formula  symmetry  system  functional  remark  formation energy E_f [eV]
AlB2-type MnB2  #191  neutral B vacancy (V_B), in the boron-rich limit, using a cell of 24 atoms  PBE  -  0.74
GeSiO4  #4  neutral O vacancy (V_O) (site 4 of 4), 24-atom cell, chemical potentials of the pure elements  LAK  doubtful: it includes the strain energy of another functional's geometry  4.15
Os2CsO6  #141  neutral Os vacancy (V_Os), 36-atom cell, chemical potentials of the pure elements  PET-OMAD-S (machine-learned potential)  -  3.60
AgCsO  #139  neutral H interstitial (H_i), 36-atom cell, chemical potentials of the pure elements  MACE-MPA-0+D3(BJ) (machine-learned potential)  -  -0.14